Simulation summary

formula; symmetry; method; result
hexagonal Nb4AuGeC2; #187; DFT-r2SCAN; resistivity times mean free path along worst axis 20.7 ×10⁻¹⁶ Ω m²
Ca5Rh3; P63/mcm; DFT-r2SCAN; resistivity times mean free path along worst axis 73.5 ×10⁻¹⁶ Ω m²
Ca3Pt7Au2; R-3m; DFT-r2SCAN; resistivity times mean free path along worst axis 21.8 ×10⁻¹⁶ Ω m²
tetragonal YHf4Ru5; #123; DFT-r2SCAN; resistivity times mean free path along worst axis 25.7 ×10⁻¹⁶ Ω m²
Nb3Si2; P4/mbm; DFT-r2SCAN; resistivity times mean free path along worst axis 17.9 ×10⁻¹⁶ Ω m²
monoclinic Eu2Zn2As3; #12; DFT-r2SCAN; "resistivity times mean free path along worst axis 293 ×10⁻¹⁶ Ω m²; spin polarisation of current 24 %"
tetragonal ZrPtAl5; #123; DFT-r2SCAN; resistivity times mean free path along worst axis 31.3 ×10⁻¹⁶ Ω m²
monoclinic Ca3Pd3Sn8; #12; DFT-r2SCAN; resistivity times mean free path along worst axis 32.8 ×10⁻¹⁶ Ω m²
tetragonal Sc2HfAs2; #127; DFT-r2SCAN; resistivity times mean free path along worst axis 33.7 ×10⁻¹⁶ Ω m²
Pd8Au2Te; C2/m; DFT-r2SCAN; resistivity times mean free path along worst axis 15.9 ×10⁻¹⁶ Ω m²
ZrMoN2; Pnma; DFT-r2SCAN; resistivity times mean free path along worst axis 26.5 ×10⁻¹⁶ Ω m²
ScTiCu4ZnAl; P4/mmm; DFT-r2SCAN; resistivity times mean free path along worst axis 14.6 ×10⁻¹⁶ Ω m²